Computed values

Crystal	Space group	Case	Theory	Remark	Result
ordered W0.5Mo0.5Se2	P-3m1, trigonal	point defect Br_{Se} (site 2 of 4), 1 in every 24 substituted	PBE+D3(BJ)	-	a-axis lattice constant 3.274 Å; lattice parameter c 25.57 Å; average distance from the dopant site to its 3 nearest neighbors 2.645 Å; atomic volume change ΔΩ/Ω0 -0.096 %
Li7Pb2	Cmmm, orthorhombic	-	r²SCAN	-	density of electronic states g(E) within roughly 0.4 eV on either side of the Fermi level 0.171 states/eV per atom
TaSeTe	P-6m2	Bi substituting for Ta (next to 6 Te), 1 in 8	rev-vdW-DF2	-	density of electronic states g(E) within roughly 0.4 eV on either side of the Fermi level 0.665 states/eV per atom
ordered Ge0.5Si0.5O2	Cmmm, orthorhombic	(100) face, 9.1 Å thin film	WC	doubtful: it includes the strain energy of another functional's geometry	E_surf 1.55 J m-2
ordered Ge2Sn0.5Si0.5N4	I-4, tetragonal	-	GLLB-SC	-	electron band mass 0.22 m₀
PbFI	P4/nmm	sheet, 2 layers	HSE06@PBE	-	calculated Eg^dir 2.816 eV
In2AlAsSb2	P3m1	Cd substituting for Al, 1 in 4	r²SCAN	-	a-axis lattice constant 4.421 Å; lattice parameter c 11.04 Å; average distance from the dopant site to its 4 nearest neighbors 2.754 Å; atomic volume change ΔΩ/Ω0 0.710 %
ordered Sc0.25In0.25Al0.5N	P3m1, trigonal	(11-20) face, 8.3 Å thin film	GGA-PBEsol	-	E_surf 1.55 J m-2
normal spinel Mg2TiO4	-	point defect V_{Ti}×, 28-atom supercell, referenced to the pure elements	LDA	doubtful: it includes the strain energy of another functional's geometry	E_form 16.69 eV
TiCoNiAl	P4mm, tetragonal	-	MACE-MPA-0 (machine-learned potential)	-	bulk modulus B0 166 GPa
Mg4I3Br5	-	S substituting for I (site 2 of 3) in a sheet, 11.1% S	LDA	-	cell spin magnetic moment 1 Bohr magnetons; largest local spin magnetic moment μ_spin 0.372 Bohr magnetons
orthorhombic LuCrO3	-	-	GGA-PBEsol	not the ground state	mean atomic volume 10.5 A^3/atom
Cd3SiO5	P4/nmm	neutral Cd vacancy (5-fold site), 36-atom cell	PBE+D3	-	cell spin magnetic moment 1.925 Bohr magnetons; largest local spin magnetic moment μ_spin 0.360 Bohr magnetons
GeSi3O8	Cmmm	-	GGA-PBE	-	a-axis lattice constant 6.069 Å; b-axis lattice constant 6.115 Å; lattice parameter c 5.519 Å
ordered CdS0.5Se0.5	R3m, rhombohedral	point defect P_{Se} (site 2 of 2), 12.5% P doping	mBJ	doubtful: the moment doesn't fit the electron count, so bands are partly filled on this k-mesh	cell spin magnetic moment 0.778 Bohr magnetons; largest local spin magnetic moment μ_spin 0.264 Bohr magnetons
B2NP	R3m, rhombohedral	(11-20) face, 8.7 Å thin film	HSE	-	EA 4.13 eV